r²SCAN gives Ar solute atom at the Σ9 (114) symmetric tilt grain boundary about the [1-10] axis in body-centred cubic Mo (one segregated atom for every 0.84 nm² of boundary) (remark: this method missed its lab check) a segregation energy from a substitutional site in bulk Mo (negative if bound) (most stable site) of -2.71 eV.